First-principles data

DFT (PBEsol) predicts that an isolated sheet of ordered PdTe0.5Se1.5 (remark: doubtful) has an electron affinity of 4.09 eV. PBE0@PBE gives the (010) surface of SnGeO4 (P21/c) (5.0 Å film) an electron affinity of 5.88 eV. DFT (PBE) gives Ta2Nb4HgSn (Pm) a density of states within about 0.4 eV of the Fermi level of 1.229 states/eV per atom and an energy of mixing from Nb6HgSn and Ta6HgSn in the Pm-3 structure of -1.812 meV/atom. DFT (PBEsol) predicts that MgHfZrO5 (Amm2) has a density of 5.872 g/cm³, a mean distance to the nearest neighbour of 2.016 Å, a lattice constant a of 10.39 Å, a lattice constant b of 3.949 Å, a lattice constant c of 10.31 Å and a mean distance from Zr to its 6 nearest neighbours of 2.100 Å. PET-OMat-S+D3(BJ) (machine-learned potential) gives a neutral V_Ga center (site 3 of 4) in ordered GaSe0.25S0.75 (P3m1) (32-atom cell, from the pure elements) a defect formation energy of 3.15 eV. MACE-MPA-0+D3(BJ) (machine-learned potential) gives ordered Hg0.5Zn0.5S (Cm) a bulk modulus of 67 GPa. GFN1-xTB (tight binding) gives Ge3Si2C (Imm2) a density of states within about 0.4 eV of the Fermi level of 0.057 states/eV per atom. DFT (PBEsol) gives a neutral V_Co center in CoAgAl2 (P4/mmm) (32-atom cell) a density of states within about 0.4 eV of the Fermi level of 0.364 states/eV per atom, a spin polarisation near the Fermi level of 1.80 %, a net spin moment of the cell of 1.625 μB and a largest spin moment on one atom of 0.470 μB. DFT (PBE) gives the (001) surface of SnOS (P213) (5.7 Å film) an electron affinity of 5.41 eV. DFT (PBEsol) predicts that TiWSn4 (Fdd2) has a volume of 20.8 Å³/atom. r2SCAN meta-GGA predicts that Pt2S2SeTe (Cm) has a density of states within about 0.2 eV of the Fermi level of 0.183 states/eV per atom. DFT (PBEsol) predicts that Ir substituting for Ru in TaRuSb (F-43m) (1 in 8) has a lattice constant a of 6.130 Å, a mean distance from the doped site to its 8 nearest neighbours of 2.677 Å and a change in volume per atom of 0.335 %. When PbSe (Fm-3m) is measured, the band gap is 0.27 eV (cubic, 300 K). rev-vdW-DF2 predicts that rock-salt PbSe has a computed widest gap near the Fermi level of 0.341 eV and a computed gap between filled and empty levels of 0.341 eV. r2SCAN meta-GGA gives Bi substituting for Hf (next to 3 C and 3 N) in Hf2ZrCN2 (P3m1) (1 in 8) a density of states within about 0.4 eV of the Fermi level of 0.247 states/eV per atom. DFT (PBEsol) gives an As_C center in CSi3 (R3m) (1 in 7) (remark: doubtful) a substitution energy of -0.25 eV. r2SCAN meta-GGA predicts that the (010) CuAl3 surface (R-3m) (7.0 Å film) has a work function of 4.23 eV. WC predicts that the (111) surface of Au3Cu (Pm-3m) (4.6 Å film) (remark: doubtful) has a density of states within about 0.2 eV of the Fermi level of 0.320 states/eV per atom. PBE+D3(BJ) gives the (110) chalcopyrite CuTlSe2 surface (4.1 Å film) an ionization energy of 4.86 eV. PBE+D3(BJ) predicts that the (11-20) ordered In0.5Ga0.5Sb surface (P3m1) (6.7 Å film) has a surface energy of 0.54 J/m2. MACE-MPA-0 (machine-learned potential) gives ordered Hf0.2Zr0.4Ti0.4N (C2/m) a bulk modulus of 257 GPa. MACE-MPA-0 (machine-learned potential) predicts that the (001) surface of ScHf4N5 (I4/m) (9.0 Å film) has a surface energy of 1.43 J/m2. r2SCAN meta-GGA predicts that RbKSn8P6O24 (R3) has a density of 3.926 g/cm³, a mean distance to the nearest neighbour of 1.718 Å, a lattice constant a of 9.870 Å, a lattice constant c of 24.73 Å, a mean distance from K to its 12 nearest neighbours of 2.923 Å and a mean distance from Rb to its 12 nearest neighbours of 2.955 Å. DFT (PBE) gives Sn3Ag4In5 (Cm) a volume of 23.9 Å³/atom. DFT-LDA predicts that the (10-10) surface of AuCoAs2 (P-3m1) (13.3 Å film) has a density of states within about 0.2 eV of the Fermi level of 0.596 states/eV per atom.